Computed values

1. Cu at the coincidence interface of Rh(111) with β-Si3N4(0001), one solute atom per 1.56 nm², matched at 25:3 surface cells, rotated by 30°, Si3N4 strained by 2% and 2%: PBEsol (remark: the same calculation in r2SCAN missed its lab check; an idealized interface, with no sites tried inside the Si3N4) Rice-Wang change in the work of separation per solute atom (negative if embrittling) (solute on the Rh fracture surface) 0.18 eV
2. copper (#225), S_i diffusion, p(H2S) = p(H2) = 1 bar, assuming a dilute solution and no compound formation: RPBE + harmonic transition-state theory on rescaled r2SCAN geometries and vibrations (remark: not checked against measurements; the small cell strains the saddle, raising its energy) log10 of the permeability in atoms/(m s) (100 °C) -24.3, log10 of the permeability in atoms/(m s) (400 °C) -4.4, log10 of the permeability in atoms/(m s) (800 °C) 5.0
3. the reaction TiBr* + H* → Ti* + HBr* on Si-terminated C54-TiSi2(111): harmonic transition-state theory on rev-vdW-DF2 (remark: this method missed its lab check on barriers) log10 of the forward rate constant in s⁻¹ (200 °C, per site at unit coverages) -10.0, log10 of the forward rate constant in s⁻¹ (300 °C, per site at unit coverages) -5.9, log10 of the forward rate constant in s⁻¹ (400 °C, per site at unit coverages) -3.1, log10 of the backward rate constant in s⁻¹ (300 °C, per site at unit coverages) 12.5
4. shorted Hf0.5Zr0.5O2-based FeCAP (Pca21 phase, (001) orientation) with W(001) electrodes, 8-cation-layer monodomain ordered-alloy film, abrupt interfaces, body-centered cubic tungsten strained to match, cubic fluorite as the polarization reference: r2SCAN+rVV10 (remark: not checked against measurements; the electrode is strained by up to 5.2%) out-of-plane zero-field polarization of the structure in the film's middle (counted from cubic fluorite) 57.7 μC/cm², electric displacement field in the film's middle 58.3 μC/cm², out-of-plane strain in the film's middle (relative to the bulk at the same in-plane lattice) -0.1 %
5. bare wurtzite ZnO(10-10), etch step *OH + *OH → *O + H2O(g) (H2O forming from OH and a neighbouring OH; once the site has reacted with 2 HCl), 1.34 nm² cell: rev-vdW-DF2//r2SCAN+rVV10 (remark: not checked against measurements; a better way to the gas may need less) desorption energy of the gaseous product 1.19 eV
6. the gas-phase dissociation IrOCl⁺ → IrCl⁺ + O: ωB97M-V//ωB97X-D3(BJ) (remark: not checked against measurements; unsure, as CCSD(T) disagrees) dissociation energy at 0 K 3.88 eV
7. elemental silicon-I, Ta_i defect, net magnetization 2 μB (q = +1), 1 μB (q = 0): HISS + one-dimensional multiphonon theory with HSE06 coupling (remark: the spin is unsure; from an extrapolated curve; other routes probably dominate; such values missed their lab check badly, and real capture can be far faster) direct multiphonon capture cross-section at 300 K (electron capture at charge +1) 3.1e-19 cm²
8. ZrCp adsorbed on Si-terminated ZrSi2(021) (axes c < a < b): optB88-vdW//rev-vdW-DF2 (remark: the same calculation in rev-vdW-DF2 missed its lab check) formation energy (against Zr(s), CH4(g) and H2(g)) 2.73 eV
9. ordered Hf0.5Zr0.5O2 (#7), (C_O + Si_Hf) complex, polar orthorhombic phase, Hf and Zr in alternate (001) planes, charge +4, at a 4-fold site of O, C1 symmetry, local vibrational mode: the highest of 5, an asymmetric O-C-Si stretch: r2SCAN (remark: its lab check passed, but had no case like this) isotope shift of the harmonic wavenumber (¹³C in place of ¹²C at the defect's C) -34.9 cm-1, isotope shift of the harmonic wavenumber (³⁰Si in place of ²⁸Si at the defect's Si) -1.0 cm-1, isotope shift of the harmonic wavenumber (¹⁸O in place of ¹⁶O at an O 1.28 Å from the defect's C) -16.8 cm-1
10. reactant complex of the gas-phase reaction HfCpCl3 + Si(NH2)4 → Hf(NH2)CpCl2 + SiCl(NH2)3, singlet; second reactant: a molecular model of an amino group; surface modeled: silicon nitride: PW6B95-D3(BJ)//ωB97X-D3(BJ) (remark: not checked against measurements) enthalpy at 298 K relative to the separated reactants -132.9 kJ/mol
11. gas-phase reaction Al(Me-amd)3 + H2O → Al(OH)(Me-amd)2 + HMe-amd, Me-amd: N,N'-dimethylacetamidinato: PBE0-D3(BJ) (remark: not checked against measurements) reaction enthalpy at 298 K 9.1 kJ/mol, reaction entropy at 298 K and 1 bar 38 J/(mol K)
12. polar o-Hf0.5Zr0.5O2 with 6.25% of the cations replaced by Mg and 3.12% of the O sites left vacant as compensation, zero external stress, single Hf15Zr15Mg2O62 SQS cell, concerted ferroelectric switching by O migration across the cation layers via Pbcm: LDA (remark: not checked against measurements) switching barrier 156.0 meV per formula unit, energy of the reversed state relative to the start, with the dopants left in place 18.6 meV per formula unit, spontaneous polarization (half the charge switched along c) 69.4 μC/cm²
13. amorphous form of InGaZnO4, O atom (bonded to 2 In and 1 Ga; 3.31 Å from the defect) at an O vacancy (charge +2; the missing O was bonded to 1 In and 2 Ga; nearest metals Ga at 1.9 Å, Ga at 2.2 Å, In at 2.3 Å, Zn at 2.8 Å and Zn at 2.9 Å): LAK on r2SCAN geometries (remark: such values missed their lab check; a learned potential made the glass) quadrupole coupling C_Q of ¹⁷O 4.82 MHz
14. amorphous indium gallium zinc oxide with an atomic ratio of In:Ga:Zn = 2:1:2, Ga atom (neighbours O at 1.82, 1.86 and 1.89 Å; nearest metal Zn at 2.57 Å; 4.32 Å from the defect) with the most spin in its sphere at an O vacancy holding one H (charge 0; as H on metal; the missing O was bonded to 2 In and 2 Zn; nearest metals Zn at 1.9 Å, In at 2.1 Å, In at 2.3 Å, Zn at 2.4 Å and Ga at 2.7 Å): r2SCAN (remark: not checked against measurements; a learned potential made the glass; it may ionize in a larger cell; this method's Ga and In couplings were 30 to 70% too small in two measured radicals; the isotropic part lacks core polarization; this form is never the stable one in HSE06) isotropic ⁶⁹Ga hyperfine coupling 2399 MHz, principal ⁶⁹Ga hyperfine value (smallest in size) 2328 MHz, principal ⁶⁹Ga hyperfine value (middle in size) 2329 MHz, principal ⁶⁹Ga hyperfine value (largest in size) 2541 MHz
15. CHC overlayer on CsCl-structured RuSi(110) with both Ru and Si exposed, in-plane cell area 0.97 nm²: optB88-vdW//rev-vdW-DF2 (remark: not checked against measurements) mean formation energy per adsorbate (1.0 per nm², against CH4(g) and H2(g)) 3.30 eV, mean formation energy per adsorbate (2.1 per nm², against CH4(g) and H2(g)) 3.24 eV, mean formation energy per adsorbate (4.1 per nm², against CH4(g) and H2(g)) 3.23 eV, mean formation energy per adsorbate (5.1 per nm², against CH4(g) and H2(g)) 3.40 eV, mean formation energy per adsorbate (6.2 per nm², against CH4(g) and H2(g)) 3.60 eV, mean formation energy per adsorbate (7.2 per nm², against CH4(g) and H2(g)) 3.69 eV
16. IrAl (#221), Cl_i diffusion, highest saddle point along the three-dimensional migration path, Cl adjacent to 4 Al and 2 Ir: r2SCAN (remark: the real crystal is probably full of vacancies, unlike this ideal one; rough, from a coarse k-mesh) relaxation volume 27.5 Å³